| Compound | Case | Method | Remark | Result |
|---|---|---|---|---|
| free-standing (001) slab of monoclinic (P21/c) Hf₀.₅Zr₀.₅O₂ with 8 cation layers | interleaved Hf and Zr planes, each face modified by 2 replacement(s) of one O with 2 F per 27 Å² cell | r2SCAN+rVV10 | not checked against measurements | mean bond length of F bound to 1 cation (at the face with the higher vacuum level) 1.89 Å; mean Bader charge of F bound to 1 cation (at the face with the higher vacuum level) -0.65 e; mean M–(μ_2-F) bond distance on the face with the higher vacuum energy level 2.09 angstrom; average net Bader charge of F with 2 cation neighbors at the face with the higher E_vac -0.74 e; mean M–(μ_3-O) bond distance on the face with the higher vacuum energy level 2.10 angstrom; average net Bader charge of O with 3 cation neighbors at the face with the higher E_vac -1.30 e |
| the gas-phase reaction SH → S + H | - | ωB97M-V//PBE0-D3(BJ) | not checked against measurements | enthalpy of bond dissociation at 298 K 359.1 kJ mol⁻¹; Gibbs free energy of reaction at 298 K and 1 bar 333 kJ mol⁻¹; Gibbs free energy of reaction at 500 K and 1 bar 315 kJ mol⁻¹; Gibbs free energy of reaction at 700 K and 1 bar 296 kJ mol⁻¹ |